DFT results

orthorhombic O4PdSr2 (Cmmm) was studied in PBEsol, where its calculated Eg (direct) equals 0.834 eV.

Within HSE06, Rb2K2CdSb2 (R-3m) is found to have a calculated Eg (direct) of 1.410 eV.

Within r2SCANh, orthorhombic AlB2InP4 (Pmm2) (pressure: 2.5 GPa) is found to have a calculated Eg (direct) of 1.156 eV.

cubic BiRhS (P2_13) was studied in TASK, where its calculated Eg (direct) equals 1.021 eV.

Within HSE06, TiPdSn (F-43m) (on the lattice of HfPdSn) is found to have a calculated Eg (direct) of 1.502 eV.

Within HSE06, trigonal CsNaP2Zn2 (P-3m1) is found to have a calculated Eg (direct) of 1.579 eV.

Within HSE06+D3(BJ), 1T-HfS2 (P-3m1) (-0.75% biaxial strain in the (0001) plane) is found to have a calculated Eg (direct) of 2.769 eV.

Within AM05, RbPtO6Cl (P312) is found to have a calculated Eg (direct) of 1.813 eV.